monoclinic GeSi3O8 (C2, no. 5), -2.25% (001) biaxial strain | SevenNet-0+D3(BJ) (machine-learned potential) | mean atomic volume: 13.4 Å³/atom